Calculated properties

Ta2PtPd4 (space group C2/m), (100) surface, 13.3 Å film / DFT (PBEsol) / workfunction: 4.57 eV
monoclinic Al8 Ge1 Ir2 (010) (space group C2/m), slab thickness = 21.4 Å / SCAN+rVV10 / workfunction: 4.49 eV